Simulation summary

* AlHSe in P21/c: r²SCAN+rVV10 theoretical minimum direct energy gap 3.42 eV
* monoclinic FeNaSe₂ in No. 15: r2SCAN theoretical minimum direct energy gap 1.36 eV
* trigonal Ga₂MgTe₂Cl₂ in No. 156: HSE06 theoretical minimum direct energy gap 2.79 eV
* Rb2GeBr6 in P63mc: HSE06 theoretical minimum direct energy gap 1.99 eV
* monoclinic Cu₃Ag₅S₄ in No. 12: r²SCANh theoretical minimum direct energy gap 1.82 eV, ρ_calc 5.98 g/cm3, E_hull (compound itself excluded from the hull) 2 meV per atom
* SrB2O4 in P21/c: r2SCAN theoretical minimum direct energy gap 6.97 eV
* tetragonal CaLi₂SiS₄ in No. 121: r²SCANh theoretical minimum direct energy gap 3.73 eV, ρ_calc 2.26 g/cm3, E_hull (compound itself excluded from the hull) 9 meV per atom
* monoclinic Zr₃N₃ICl₃ in No. 12: HSE06 theoretical minimum direct energy gap 1.85 eV